Computed values

uncovered (0001) face of cobalt, surface Co atom (bonded to 9 Co, and to O of the adsorbate; level with the adsorbate-free surface's top heavy atom; one of 3 alike) beside reacted SOCl2 (split into S (on Co), O (on Co) and 2 × Cl (on Co)), adsorbate coverage of 1.19 per nm² by r2SCAN ΔSCF on r2SCAN+rVV10 geometries (remark: other products may be lower; about the mean of a spin-split line) -> Co 2p3/2 chemical shift referenced to the substrate's own Co 2p3/2 line 0.08 eV, Co 2p3/2 XPS shift due to initial-state effects, measured from the substrate's own peak 0.05 eV, Co 2p3/2 final-state shift vs. the substrate line 0.03 eV